- [MoO$_{2}$F(OH)$_{3}$]³⁻(aq), octahedral, spin multiplicity 2: ωB97M-V/SMD//B3LYP-D4 with 12 explicit outer waters intrinsic atomic orbital charge summed over the explicit outer waters -0.98 e
- wurtzite-structure AlN with 25% of its cation sites occupied by Gd, zero pressure, single Al$_{36}$Gd$_{12}$N$_{48}$ SQS realization, uniform (no nucleation or domain walls) switching through the layered hexagonal structure: LDA half of the polarisation reversal 2P_s along the c-axis 114.6 μC cm⁻²
- amorphous In$_{2}$O$_{3}$ network, reaction In-O + HF → In-F + H-O of one molecule with one In-O bond, one site selected for a low-lying product, d(In–O) = 2.05 Å, ∠In–O–In = 100° and 141° involving this bond, attacked In with 5 O neighbors, leaving O with 3 In: r²SCAN+rVV10 (remark: this method missed its lab check on reaction energies; a learned potential made the glass; other bonds change too; the search is unsure in glasses with a metal; the molecule falls apart with no barrier; the attacked bond doesn't fully break) E(product) − E(empty glass) − E(free molecule) -1.45 eV
- otherwise hydrogen-covered silicon (110) surface, reaction GeH4(g) → GeH3* + H* (dissociative adsorption) at two bonded surface atoms (bare Si and bare Si), periodic surface cell, 1.25 nm²: r²SCAN+rVV10 TS distance between the Ge and Si atoms that become bonded 2.98 Å, TS distance between the H and Si atoms that become bonded 1.60 Å, d(Ge–H) at the TS (bond cleaved) 1.83 Å, lower bound on the imaginary vibrational wavenumber of the transition state 276 1/cm